| formula | system | functional | remark | result |
|---|---|---|---|---|
| reaction Ir(Me-amd)(CO)* → Ir(Me-amd)* + CO* on Al/Ir-terminated IrAl(110) | Me-amd: N,N'-dimethylacetamidinate | harmonic transition-state theory on rev-vdW-DF2 | this method missed its lab check on barriers | log10 of the forward rate constant in s⁻¹ at 200 °C 1.1; log10 of the forward rate constant in s⁻¹ at 300 °C 3.2; log10 of the forward rate constant in s⁻¹ at 400 °C 4.6; log10 of the backward rate constant in site⁻¹ s⁻¹ at 300 °C and unit coverages 4.8 |
| gas-phase abstraction Pt(MeCp)(CH3)3 + Cl → Pt(MeCp)(CH2)(CH3)2 + HCl | - | PBE0-D3(BJ) on a saddle from the learned potential OrbMol-v2 | not checked against measurements; DFT didn't confirm this saddle | TS electronic energy relative to isolated reactants (doublet surface) -58.0 kJ mol⁻¹ |
| substitutional Ru on the Pd site in amorphous Pd80Si20 | mean over sites | r2SCAN meta-GGA | not checked against measurements; a learned potential made the glass; the electronic state varies in some hops; other atoms move most in some hops; some hops don't start from their lowest state; only 2 sites gave a value; sites were chosen for an easy hop of the host's atom | migration barrier into a neighboring Pd vacancy 0.29 eV |
| beta-Si3N4 | Zn dopant on a Si site, in its lowest form at each charge | r2SCAN meta-GGA | not checked against measurements | relaxation volume (charge state -1, electron reservoir at the VBM) 8.7 Å³; ΔV_rel (q = -1, EF = EC) 6.4 Å³ |
| Si(111), with one H on each top Si atom | reaction Si-H* + SiCl4 → Si-SiCl3* + HCl (ligand exchange on a hydrogen-ended surface), 1.15 nm² cell | r²SCAN+rVV10 | its k-points omit Γ, so the gap may be too wide | slab HOMO energy vs. vacuum before reaction -5.05 eV; pre-reaction slab LUMO (vs. vacuum) -3.62 eV; top of the slab's occupied states referenced to vacuum after the step once any gaseous product has left -5.36 eV |
| clean Co(0001) surface | Cl atom (in Cl2Si; bonded to Si) of reacted SiHCl3 (split into Cl2Si (on Co), H (on Co) and Cl (on Co)), coverage 1.19 per nm² | r²SCAN ΔSCF on r²SCAN+rVV10 geometries | not checked against measurements; other products may be lower | Cl 2p3/2 BE shift (after adding the work function of the surface without adsorbates, reference: Cl attached to Si in SiHCl3 vapor) -2.66 eV; initial-state contribution to the chlorine 2p3/2 chemical shift from chlorine bonded to silicon in SiHCl3 vapour, corrected by adding the adsorbate-free substrate's work function -0.09 eV; Cl 2p3/2 final-state shift (screening part only) vs. Si-bonded Cl in SiHCl3(g), after adding the adsorbate-free surface work function -2.57 eV |
| gas-phase protolysis Rh(C2H4)2Cp + N2H4 → Rh(NH2NH)(C2H4)2 + CpH | - | PW6B95-D3(BJ)//ωB97X-D3(BJ) | the same calculation in ωB97M-V missed its lab check on transition metals' reaction enthalpies | ΔH_rxn at 298 K 128.2 kJ mol⁻¹ |
| baddeleyite-type HfO2 | N in an interstitial position, in its lowest form at each charge | HSE06 hybrid DFT | the supercell may bias an open shell's anisotropy; not checked against measurements | ε(+3/+2) − E_VBM at ΔV/V = -1.5% (hydrostatic) 0.889 eV; ε(+3/+2) − E_VBM at ΔV/V = +1.5% (hydrostatic) 1.018 eV; (+3/+2) charge transition level above the VBM at -2% biaxial strain in the (001) plane 0.974 eV; (+3/+2) charge transition level above the VBM at +2% biaxial strain in the (001) plane 0.994 eV; (+3/+2) charge transition level above the VBM at -1% strain under uniaxial stress along [100] 0.966 eV; (+3/+2) charge transition level above the VBM at +1% strain under uniaxial stress along [100] 0.923 eV |